DFT results

InMnF3 in No. 40, (100) surface, 4.1 Å film by DFT-HSE06 (remark: not the ground state) => ionization energy 6.41 eV
ZrPtPdIn in No. 216, (110) surface, 6.9 Å film by PET-OMAD-S (machine-learned potential) => surface energy 1.34 J/m2